DFT results

According to r2SCAN+rVV10, a surface W atom (bonded to 10 W, and to F and W of the adsorbate; level with the adsorbate-free surface's top heavy atom; one of 2 alike) beside the adsorbed product of the step WF6 → WF5* + F* on bare W(110) surface (θ = 0.88 nm⁻²) (remark: the product may have lower forms) has a W-W bond length (min) of 2.68 Å, a max. W-W bond distance of 3.39 Å, a distance from surface W to the bonded F atom of the adsorbate of 2.21 Å and a surface–adsorbate W–W bond distance of 2.65 Å.